According to r2SCAN molecular dynamics, one impact of a neutral 25 eV Ar atom on hydroxylated monoclinic HfO2(-111), with 2.3 terminal OH and 2.3 bridging OH per nm², after adding 3.1 HF per nm² (incident along the normal, on a line that passes 0.31 Å from Hf 2.1 Å below the top and 1.68 Å from O 1.6 Å below the top, slab at 0 K) (remark: not checked against measurements; one trajectory, not a mean) has a kinetic energy of the reflected Ar of 11.85 eV, a share of its energy that the reflected Ar keeps of 47.4 %, an exit angle of the reflected Ar (from the normal) of 17 degrees and a scattering angle of the reflected Ar (from its incident direction) of 163 degrees.
At the r2SCAN ΔSCF on r2SCAN+rVV10 geometries level, a C atom (in CH2Al; bonded to 2 H and Al) of the adsorbed product of the step O-AlMe2* → O-Al(CH2)* + CH4 (earlier: AlMe3 monomer binds at O-H and loses Me as CH4) on hydroxylated α-Al2O3(0001), with 15.3 bridging OH per nm² (coverage 0.73 per nm²) (remark: its lab check passed, but had no case like this; the product may have lower forms) shows a core-level C 1s binding energy (from the vacuum level of the adsorbate-free surface, calibrated to one measured line) of 284.62 eV.
According to r2SCAN+rVV10, one NH3 molecule in silicon-rich hydrogenated amorphous silicon nitride (SiN:H) with 13% H (modelled as Si52N56H16) (at one cell's lowest site, centred 2.41 Å from the nearest atom of the undisturbed glass, closest contact H to H 2.11 Å, at rest) (remark: the glass is a bond-switching model; for the intact gas, which may also react with the glass) has a Bader charge of the molecule of 0.02 e, a longest bond length in the molecule of 1.022 Å, a largest displacement of an atom of the glass of 0.15 Å and a strain energy of the glass of 0.07 eV.
According to r²SCAN, a Zr–Ge defect pair (ZrLa–GeLa) in hexagonal lanthanum oxide (q = +2) has a Bader charge of O (one atom 0.9 Å from the defect's centre) of -1.39 e, a Bader charge of O (one atom 2.2 Å from the defect's centre) of -1.32 e, a Bader charge of O (mean over 2 atoms 2.6 Å from the defect's centre) of -1.38 e, a Bader charge of O (mean over 2 atoms 3.0 Å from the defect's centre, the lower in value of 2 sorts there) of -1.42 e, a Bader charge of O (mean over 2 atoms 3.0 Å from the defect's centre, the higher in value of 2 sorts there) of -1.34 e and a Bader charge of La (mean over 2 atoms 3.2 Å from the defect's centre) of 2.11 e.
According to r2SCAN+rVV10, a vacuum-separated Hf0.5Zr0.5O2 (100) slab containing 6 cation planes and constructed from the non-centrosymmetric orthorhombic structure (space group Pca2_1) (spontaneous polarization along c, Hf and Zr on alternating atomic planes, 2:1 Cl-for-O exchange, 1 O replaced per 26 Å² of each surface) (remark: not checked against measurements; the k-mesh can miss a band edge) has an electron affinity (polarization's positive face) of 4.19 eV.
At the rev-vdW-DF2 level, RhCl(CO)2 on Al-precovered Rh(111) (11.9 Al/nm²) (supercell area of 1.01 nm²) (remark: a bond is so stretched that an adsorbate may be little more than its pieces; an adsorbed state may be short-lived; it may split as it lands; the search may have missed a lower arrangement of the layer) shows a shortest bond from adsorbate Rh to surface Al of 2.50 Å, a shortest bond from adsorbate Cl to surface Al of 2.22 Å, a longest Rh-C bond length within the adsorbate of 1.93 Å and a C-O bond length within the adsorbate of 1.15 Å.
At the DD-PBE0 on HSE06 geometries level, vanadium substituting for Si complexed with F substituting for C in 4H-silicon carbide (4H polytype, charge 0, spin 1, on the hexagonal site of Si and the quasi-cubic site of C, about Cs symmetry, nucleus: Si with 4 C at 1.85 to 1.91 Å, 3.09 Å from the atom with the most spin, mean of 2 alike) shows a net spin on the atom (in its Voronoi cell) of 0.014 electrons.
At the r2SCAN molecular dynamics level, one impact of a neutral 15 eV Ar atom on amorphous SiO2 bearing F, in a rearranged configuration (incident along the normal, aimed at a point 0.1 Å from the highest atom, which is F, on a line that passes 0.10 Å from F 0.8 Å above the top and 1.02 Å from Si 0.4 Å below the top, slab at 0 K, depths below the host's highest atom, negative above it) (remark: the total energy wasn't well conserved; one trajectory, not a mean; a learned potential made the glass) shows a gain in potential energy (at 111.8 fs) of 9.13 eV, a gain in potential energy (at 153.2 fs) of 9.02 eV, a gain in potential energy (at 279.1 fs) of 8.01 eV, a gain in potential energy (at 405.1 fs) of 6.95 eV, a gain in potential energy (at 573.1 fs) of 5.76 eV and a gain in potential energy (at 699.1 fs) of 5.22 eV.